Computed values

Crystal, Space group, Case, Theory, Remark, Result
W(110)/a-Al2O3/W(110) MIM structure with 6.2 added oxygen atoms per nm², -, Al atom (bonded to 5 O at 1.81 to 1.94 Å; 2.3 Å from the defect's centre; 3.4 Å into the amorphous Al2O3 from the electrode's outer plane) at an O vacancy (3.8 Å into the amorphous Al2O3 from the electrode's outer plane) in a stack, r²SCAN ΔSCF, "atoms' shifts narrowly missed their lab check; one small model of the interface; the stack has a lower, rebuilt form; includes a wider rearrangement of the stack; a lower structure may be missing; a final state screened by an electron from the metal, up to 1 eV under the poorly screened one; the shift's zero is unsure by a few tenths of an eV; the frozen core made Al's shifts 12% off in test molecules", Al 2p core-level shift (CLS) referenced to the average binding energy 3 to 5.5 Å from the metal in amorphous Al2O3 with the defect absent 0.54 eV
amorphous HfO2 on amorphous Al2O3, -, Al atom (bonded to 5 O at 1.71 to 2.10 Å; 3.3 Å from the defect's centre; 0.9 Å into the amorphous Al2O3 from the interface) at an O vacancy with added F (charge +1; 0.1 Å into the amorphous Al2O3 from the interface) in a stack, r²SCAN ΔSCF on HSE06 geometries, atoms' shifts narrowly missed their lab check; one small model of the interface; includes a wider rearrangement of the stack; atoms move off their sites; the frozen core made Al's shifts 12% off in test molecules, Al 2p chemical shift from the average binding energy in the bulk-like region of the amorphous Al2O3 in the absence of the defect -0.39 eV
AlAs, -, "vacancy–hydrogen complex (Vac_As–H_i), charge 0, atom: Al with 1 H at 1.84 Å and 3 As at 2.43 to 2.53 Å, 1.8 Å from the defect", r²SCAN ΔSCF, "such values missed their lab check, which had only other elements; one k-point can split like atoms by about 0.3 eV", change in aluminum 2p binding energy from its perfect-crystal value 0.53 eV; initial-state contribution to the Al 2p core-level shift relative to the perfect crystal 0.57 eV; final-state contribution to the Al 2p core-level shift relative to the perfect crystal -0.04 eV
wurtzite AlN, P63mc, "S on N's site next to a vacancy of N, charge -2, atom: Al with 2 N at 2.07 to 2.11 Å, 1 S at 2.34 Å and 3 Al at 2.38 to 2.66 Å, 1.4 Å from the defect", PBEsol ΔSCF on r²SCAN geometries, "such values missed their lab check, which had only other elements", change in aluminum 2p binding energy from its perfect-crystal value -2.54 eV